Simulation summary

When CoNiGeSi (Pmn2_1) ((001) in-plane biaxial strain of -3.6%) is calculated with GGA-PBE, the density of states within about 0.2 eV of the Fermi level is 0.408 states/eV per atom, the energy relative to the unstrained cell is 30.05 meV/atom and the mean in-plane stress, positive in tension is -10.73 GPa.
When Fe3CoB4 (Pm) (ε_[001] = +2%, uniaxial) is calculated with GGA-PBE, the density of states within about 0.2 eV of the Fermi level is 0.670 states/eV per atom, the spin polarisation near the Fermi level is -68.72 %, the largest spin moment on one atom is 1.362 μB, the energy relative to the unstrained cell is 2.189 meV/atom and the uniaxial stress, positive in tension is 4.620 GPa.
When TiPtSiGe (Pmn2_1) (ε_[100] = +1%, uniaxial) is calculated with GGA-PBEsol (remark: doubtful: the average over energy may be far from the value at the Fermi level itself, and can even change the other way), the density of states within about 0.2 eV of the Fermi level is 0.406 states/eV per atom.
We ran GGA-PBEsol on KScPb2O6 (Amm2) (at 10 GPa) and found that its density of states within about 0.2 eV of the Fermi level is 0.018 states/eV per atom.